Simulation summary

intermetallic Pd₅Pt₂Au [C2/m, #12] / DFT (r2SCAN) / theoretical fundamental gap including spin–orbit effects 0.00 eV
intermetallic TaVPt₆ [P4/mmm, #123] / DFT (r2SCAN) / theoretical fundamental gap including spin–orbit effects 0.00 eV